TM gives the (11-20) surface of KYO2 (space group P63/mmc) (8.6 Å film) (remark: doubtful: it includes the strain energy of another functional's geometry) a γ_surf of 1.27 J/m2.
r2SCAN predicts that hafnium replacing tantalum in TiTa2W3 (space group P4/mmm, No. 123) (1 out of 8) has an a of 3.227 Å, a c of 9.586 Å, an avg. dopant–NN distance (8 neighbors) of 2.827 Å and a relative variation of the volume per atom of 0.684 %.
LDA gives lead replacing molybdenum in Mo2Cr3Fe (space group R-3m, No. 166) (1 out of 8) (remark: doubtful: the result may owe much to the strain of another method's geometry) a cell spin magnetic moment of 2.066 μ_B and a maximum local spin moment of 0.429 μ_B.
SevenNet-0 (machine-learned potential) gives ZnSnSiO5 (space group C2/c, No. 15) a mean atomic volume of 12.9 Å^3/atom.
r2SCAN predicts that RhPd3 (space group I4/mmm, No. 139) has an a of 3.877 Å and a c of 7.856 Å.
HSE06 gives the (100) surface of HfZrTa2Si2 (space group I4mm) (7.6 Å film) an average DOS within approximately ±0.2 eV of the Fermi level of 0.669 states/eV per atom.
TM predicts that zirconium replacing tantalum (site 2 of 2) in Ti3Ta2NbRu6 (space group P4mm, No. 99) (1 out of 4) (remark: doubtful: it includes the strain energy of another functional's geometry) has a substitution energy of -0.59 eV.
r²SCAN+D3(BJ) gives chlorine replacing selenium (next to 3 Zr) in ZrPtSe2Te2 (space group P3m1, No. 156) (1 out of 8) an a of 3.851 Å, a c of 12.06 Å, an avg. dopant–NN distance (3 neighbors) of 2.712 Å and a relative variation of the volume per atom of 0.441 %.
rVV10 predicts that arsenic replacing sulfur in MoSCl3 (space group P-1, No. 2) (1 out of 8) has a computed HOMO-LUMO gap of 0.270 eV.
BEEF-vdW gives nitrogen replacing oxygen (site 2 of 4) in IrBi3O7 (space group Cmcm, No. 63) (1 out of 28) a substitution energy of 2.35 eV.
r2SCAN gives GaAlP2(11-20) surface (space group R-3m, No. 166) (slab thickness = 7.7 Å) a γ_surf of 1.00 J/m2.
LDA+U gives the (001) surface of TiSiO4 (space group P21/c) (9.5 Å film) an ionization energy of 6.58 eV.
PBEsol+DMFT predicts that VHfTaC3(110) surface (space group I4mm, No. 107) (slab thickness = 4.4 Å) has a largest lasting magnetic moment of any d shell in the paramagnetic regime of 0.213 μ_B, a largest instantaneous d-shell magnetic moment of 1.776 μ_B and a quasiparticle mass enhancement 1/Z of 1.144.
GAM gives a neutral N interstitial in La8SiGe5 (space group I-4) (28-atom cell, from the pure elements) (remark: doubtful: it includes the strain energy of another functional's geometry) an E_f of -0.67 eV.
HSE06+D3(BJ) predicts that neutral oxygen in an interstitial position in Ag2RhCl6 (space group R-3, No. 148) (36 atoms per supercell, pure elements as reference) (remark: doubtful: it includes the strain energy of another functional's geometry) has an E_f of 3.14 eV.
r2SCAN gives a neutral Y vacancy in YMnCo4 (space group F-43m) (24-atom cell) (remark: doubtful) a cell spin magnetic moment of 41.73 μ_B.